Calculated properties

At the r²SCAN+rVV10 level, amorphous Te50Se39As11 (remark: a learned potential made the glass; this method failed its lab check; its conductivities tend to be low) shows a κ at 300 K in the Allen-Feldman model of 0.139 W/(m·K) and a heat diffusivity at 300 K of 0.113 mm²/s. According to r²SCAN+rVV10, amorphous Ge18Ga16Te66 (remark: a learned potential made the glass; this method failed its lab check; its conductivities tend to be low) has a κ at 300 K in the Allen-Feldman model of 0.135 W/(m·K) and a heat diffusivity at 300 K of 0.112 mm²/s. At the r²SCAN+rVV10 level, amorphous Ge36As28Te26S10 (remark: a learned potential made the glass; this method failed its lab check; its conductivities tend to be low) shows a κ at 300 K in the Allen-Feldman model of 0.173 W/(m·K) and a heat diffusivity at 300 K of 0.123 mm²/s. At the r²SCAN+rVV10 level, amorphous SiO2-Al2O3 (molar ratio 85.7:14.3) (remark: a learned potential made the glass; this method failed its lab check; its conductivities tend to be low) shows a κ at 300 K in the Allen-Feldman model of 0.918 W/(m·K) and a heat diffusivity at 300 K of 0.533 mm²/s.